Calculated properties

orthorhombic CaAg (space group Cmcm, #63), (100) slab, 8.2 Å thick film by r2SCAN → specific surface energy 0.7 J/m²
15R-zinc monosulfide (space group R3m, #160), (11-20) slab, 7.7 Å thick film by PBEsol (remark: doubtful: it includes the strain energy of another functional's geometry) → specific surface energy 0.5 J/m²